DFT results

Ru4NiPt3Al8 (space group I4/mmm) by r2SCAN-L → N(E) within ~0.4 eV of EF 0.215 states/eV per atom
Ti2Rh2Co2ZnAl (space group P-4m2) by WC → N(E) within ~0.4 eV of EF 0.613 states/eV per atom
TaSn2 (space group Fddd) by DFT-HSE06 → N(E) within ~0.4 eV of EF 0.407 states/eV per atom
V3SnO8 (space group P2) by DFT-r2SCAN → N(E) within ~0.4 eV of EF 0.269 states/eV per atom, spin polarisation of the electronic states near the Fermi level 99.75 %, largest atomic spin magnetic moment 1.165 μ_B
TiSn3S7Te (space group P3m1) by MS2 → N(E) within ~0.4 eV of EF 0.220 states/eV per atom
ordered PbGe0.25Si1.75 (space group P3m1), pressure: 4 GPa by WC (remark: doubtful: the cell's symmetry or starting geometry may have kept it from a lower structure) → N(E) within ~0.4 eV of EF 0.416 states/eV per atom
Nb4CuTe8 (space group F-43m) by DFT-r2SCAN → N(E) within ~0.4 eV of EF 0.799 states/eV per atom, Hill shear modulus 24.54 GPa, VRH Young's modulus 65.04 GPa, C11 92.71 GPa, C12 46.76 GPa, C44 25.64 GPa
Nb2Pt2GeSi (space group Pmc21) by DFT-PBEsol → N(E) within ~0.4 eV of EF 0.593 states/eV per atom